[PBEsol] rock-salt-structured SrO with Sr-site Be substitution (4 in 16 f.u.), one quasi-random cell, stress-free, space group P1, pseudocubic axes a ≤ b ≤ c, single domain at 0 K and fixed strain (remark: the same calculation in r2SCAN+rVV10 missed its lab check): avg. static dielectric constant κ = 12.8, ε_s along a = 11.2, static permittivity ε_b = 13.9, c-axis static dielectric constant = 13.4
[r2SCAN+rVV10] tetragonal P42/nmc ZrO2 with Y substituting 6.25% of the cation sites and Cl substituting 3.12% of the anion sites, stress-free, one quasi-random Zr30Y2O62Cl2 cell (remark: this method missed its lab check; the tetragonal cell is distorted, and is tetragonal only on average; linear only in small fields): average clamped static dielectric constant = 61.6, lowest principal static κ at fixed strain = 19.4, intermediate principal component of the static permittivity tensor (clamped) = 69.8, largest eigenvalue of the static dielectric tensor at fixed strain = 95.6
[r2SCAN+rVV10 with PBEsol's Born charges and ε∞] RP Ba4Zr3O10, (001) film at -2% biaxial strain, space group Cmce, the ideal Ruddlesden-Popper cell's axes a ≤ b, single domain at 0 K and fixed strain (remark: not checked against measurements; the Ruddlesden-Popper cell can't hold tilts that may lower it): avg. static dielectric constant κ = 31.4, static dielectric constant perpendicular to the film = 30.5, ε_s along a = 31.9, static permittivity ε_b = 31.9, c-axis static dielectric constant = 30.5
[HSE06] Al/P co-doped tetragonal Hf0.5Zr0.5O2 (P42/nmc) with 6.25% Al and 6.25% P on the cation sites, stress-free, one quasi-random Hf14Zr14Al2P2O64 cell (remark: the same calculation in r2SCAN+rVV10 missed its lab check; the tetragonal cell is distorted, and is tetragonal only on average): average clamped static dielectric constant = 28.1, lowest principal static κ at fixed strain = 20.2, intermediate principal component of the static permittivity tensor (clamped) = 29.0, largest eigenvalue of the static dielectric tensor at fixed strain = 35.2